[r²SCAN+U] triclinic Ni₂AuTeO₆ [P1]: bulk modulus = 143 GPa
[r²SCAN+rVV10] cubic HfMo₂ [Fd-3m]: bulk modulus = 209 GPa
[r²SCAN] Sc2HfSe4 [Cmmm]: bulk modulus = 67 GPa
[r²SCAN] trigonal CaIr₂P₂ [P3₂21]: bulk modulus = 149 GPa
[r²SCAN+rVV10] K2AgRhCl6 [P-3m1]: bulk modulus = 17 GPa
[r²SCAN+rVV10] Bi2CdO2Se2 [P-4m2]: bulk modulus = 78 GPa
[r²SCAN] tetragonal LiBeAs [P4/nmm]: bulk modulus = 57 GPa
[r²SCAN+rVV10] anti-ThCr2Si2-type La₂BiO₂: bulk modulus = 67 GPa